DFT results

- triclinic Ti<sub>4</sub>Ta<sub>4</sub>CrMo (space group P-1): LDA (remark: doubtful: it includes the strain energy of another functional's geometry) ΔH<sub>mix</sub> relative to Ti<sub>2</sub>Ta<sub>2</sub>Mo (C2/m) and Ti<sub>2</sub>Ta<sub>2</sub>Cr (C2/m) 6.040 meV/atom